In4NSb3 [P3m1] | SevenNet-0 (machine-learned potential) | average volume per atom: 30.5 Å³/atom